In₅CuNi₄ (space group P3m1); PET-OMat-S (machine-learned potential); C11 84.62 GPa; C12 62.09 GPa; C13 81.04 GPa; C33 132.4 GPa; C44 -320.0 GPa